Computed values

Within DFT-PBEsol, monoclinic Sc2Y2Al3N7 (Cm, #8) is found to have a density of 4.647 g/cm³, a mean distance to the nearest neighbour of 2.032 Å, a lattice constant a of 9.901 Å, a lattice constant b of 4.548 Å, a lattice constant c of 7.283 Å and a β of the conventional cell of 103.2 °.